[GGA-PBEsol] LiCdPTe4 (I-4), -2.4% uniaxial strain along [110], other dimensions held: lowest optical phonon frequency at Γ (imaginary shown as negative) = 24.35 cm-1
[GGA-PBEsol] wurtzite ZnSe, uniaxially strained by -0.5% along [112̄0]: lowest optical phonon frequency at Γ (imaginary shown as negative) = 54.74 cm-1
[MEAM (force field)] MoPd4 (I4/m), +2% biaxial strain in the (001) plane: lowest optical phonon frequency at Γ (imaginary shown as negative) = 114.9 cm-1
[PET-MAD-S 1.6 (machine-learned potential)] wurtzite GaAs (P63mc), +6.75% shear strain between [0001] and [11-20]: lowest optical phonon frequency at Γ (imaginary shown as negative) = 63.61 cm-1
[CHGNet 0.3.0 (machine-learned potential)] AuAgCl₆ (R3̄, no. 148), -1.5% biaxial strain parallel to (0001), zero out-of-plane strain: lowest optical phonon frequency at Γ (imaginary shown as negative) = -109.1 cm-1
[DFT-LDA] In₃AlN₃Sb (Pmm2, no. 25): lowest optical phonon frequency at Γ (imaginary shown as negative) = 72.20 cm-1
[PET-MAD-S 1.6+D3(BJ) (machine-learned potential)] rhombohedral MoS₂, uniaxially strained by -1% along [11̄00]: lowest optical phonon frequency at Γ (imaginary shown as negative) = 263.2 cm-1
[GGA-PBEsol] NaCl-type SrO, biaxial ε∥ = -2.4%, (110) plane: lowest optical phonon frequency at Γ (imaginary shown as negative) = 202.4 cm-1, average electronic part of the relative permittivity = 3.908, direction-averaged n(0) = 1.977; vs measured: unstrained SrO (Fm-3m): electronic permittivity 3.31 (square of refractive index, labelled sodium D line), refractive index 1.802 (extrapolated to infinite wavelength)
[r2SCAN meta-GGA] ordered TiPtNiIn₀.₅Al₀.₅ (P4̄m2, no. 115), at 3 gigapascals: lowest optical phonon frequency at Γ (imaginary shown as negative) = 69.35 cm-1
[r2SCAN meta-GGA] Nb₄Rh₄Bi₃Sb (P4̄3m, no. 215): lowest optical phonon frequency at Γ (imaginary shown as negative) = 53.75 cm-1
[PET-OMAD-S (machine-learned potential)] RbY₂AgS₄ (P6̄m2, no. 187): lowest optical phonon frequency at Γ (imaginary shown as negative) = -31.54 cm-1
[r2SCAN+rVV10] Pb2ZnO2I2 (C2/m), on the lattice of Pb2CdO2I2: lowest optical phonon frequency at Γ (imaginary shown as negative) = 42.57 cm-1
[GGA-PBEsol] Ti₃MnFe₂ (P4/mmm, no. 123), at 8 gigapascals: lowest optical phonon frequency at Γ (imaginary shown as negative) = 116.8 cm-1
[r2SCAN meta-GGA] CoNiCuAl₂ (P3m1, no. 156), shear strain of +4.5% between the [0001] and [11̄00] directions: lowest optical phonon frequency at Γ (imaginary shown as negative) = 138.7 cm-1
[r2SCAN meta-GGA] KNbO₃ (P4mm, no. 99) (remark: doubtful: two programs disagree under PBEsol): lowest optical phonon frequency at Γ (imaginary shown as negative) = -121.3 cm-1
[r2SCAN meta-GGA] CaMgAgAuGa (C222₁, no. 20): lowest optical phonon frequency at Γ (imaginary shown as negative) = 34.83 cm-1